First-principles data

Task: estimate the r2SCAN result for YLuZr$_2$Co$_2$Ni$_2$Al$_2$ (No. 25).
Answer: mean distance from Lu to its 15 nearest neighbours 3.052 Å